| crystal | symmetry | case | functional | remark | result |
|---|---|---|---|---|---|
| cerium-doped β-Ga2O3 (C2/m) at a doping level of 9.5×10²⁰ cm⁻³ (2.5% of the gallium sites) | - | periodic array of neutral dopants, site beside 6 O, at the undoped r2SCAN lattice, no spin-orbit coupling | LAK on r²SCAN geometries | not checked against measurements; dopant states pin the Fermi level, so the carrier count is an estimate | share of the conduction band edge on Ce 0.4 %; spin splitting of the conduction band edge (minority minus majority) 0.003 eV |
| gaseous Ga(O)H | - | name: hydridooxogallium | ωB97M-V//ωB97X-D3(BJ) | - | change in the cation's energy on relaxing from the neutral's geometry -0.22 eV |
| B-substituted wurtzite GaN (4.17% cation-site substitution) | - | (0001) film at -1% biaxial strain, one quasi-random Ga46B2N48 cell, uniform polarization reversal through the layered hexagonal structure | DFT-r2SCAN | the same calculation in r2SCAN+rVV10 missed its lab check; real films switch at far lower fields | intrinsic coercive field from the path's steepest slope (forward) 42.7 MV/cm; intrinsic coercive field from the path's steepest slope (backward) 42.7 MV/cm |
| clean (-111) surface of monoclinic ZrO2 | - | ordered monolayer of the carboxylic acid C5H10O2 (R-COOH → RCOO* + H*, R = butyl, H* on a surface anion), 4.51 molecules per nm², 2 per cell | rev-vdW-DF2 | this kind of calculation missed its lab check; such changes were mostly too negative | change in work function on coating (the step in the vacuum level, with no band bending) -0.96 eV |
| fully Si–OH terminated 4H-SiC(0001) (one OH per top Si) after F replaces 6.1 × 10¹⁴ OH per cm² | - | 0.98 nm² cell | r²SCAN+rVV10 | on the hexagonally stacked one of this polytype's two terraces; the starting surface has a lower form; this method missed its lab check on level shifts | highest occupied level of the slab's upper half (relative to vacuum) -6.88 eV; lowest unoccupied level of the slab's upper half (relative to vacuum) -3.88 eV |
| the gas-phase dissociative ionization e⁻ + Mo(CNMe) → Mo + CNMe⁺ + 2 e⁻ | - | CNMe: methyl isocyanide | CCSD(T)//ωB97X-D3(BJ) | not checked against measurements; a ground state's spin is unsure | thermochemical threshold energy at 0 K 11.86 eV |
| α-Al2O3 | R-3c | Hf on Al's site, in its lowest form at each charge | DD-r²SCAN | the supercell may bias an open shell's anisotropy; not checked against measurements | lowest principal value of the elastic dipole (positive if it expands the crystal) (charge 0) 12.9 eV; middle principal value of the elastic dipole (positive if it expands the crystal) (charge 0) 23.0 eV; highest principal value of the elastic dipole (positive if it expands the crystal) (charge 0) 23.0 eV |
| gas-phase ligand exchange between Zn(CH3)2 and Si2H6 to form ZnH(CH3) and CH3SiH2SiH3 | - | - | CCSD(T)//ωB97X-D3(BJ) | not checked against measurements | reaction enthalpy at 298 K -3.6 kJ/mol |
| a-InGaZnO (In:Ga:Zn = 4:2:3) | - | In atom (bonded to 5 O; 3.64 Å from the defect) at interstitial H (charge -1; as H on metal; nearest metals In at 1.8 Å, Zn at 2.3 Å, In at 2.8 Å, Zn at 3.0 Å and Zn at 3.1 Å) | HSE06 on r²SCAN geometries | such values missed their lab check, which had only other elements; a learned potential made the glass; usually not the lowest form at this charge | quadrupole coupling C_Q of ¹¹⁵In 325 MHz |
| a 3-atom Ti cluster on Ti(0001) | - | lowest flat-lying form | DFT-PBEsol | the program warned about an electronic state; the slab's magnetism may be an artefact | shortest Ti-Ti distance within the cluster 2.74 Å; shortest distance to a surface Ti atom 2.57 Å; net Hirshfeld spin moment on the cluster 0.0 μB; adhesion energy against the free cluster frozen in this shape (positive if bound) 11.23 eV |
| Pt2Al3 | P-3m1 | 0.2 at.% excess Pt | RPBE + dilute-defect thermodynamics | the same calculation in r2SCAN missed its lab check on diffusion in compounds; a lower path may exist | effective activation energy at 300 °C of diffusion by the Pt vacancy, formation plus migration (along c) 5.51 eV; effective activation energy at 300 °C of diffusion by the Al antisite-vacancy pair, formation plus migration (along c) 9.49 eV; effective activation energy at 300 °C of diffusion by the Pt antisite-vacancy pair, formation plus migration (along c) 1.70 eV; effective activation energy at 300 °C of diffusion by the divacancy, formation plus migration (along c) 5.02 eV; effective activation energy at 300 °C of diffusion by the Pt interstitial, formation plus migration (along c) 2.87 eV |
| wurtzite AlN | - | vacancy-assisted diffusion of substitutional Ga on Al sites, path: the lowest for long-range travel within one plane, charge -3 | DFT-PBEsol | not checked against measurements | migration barrier 2.01 eV |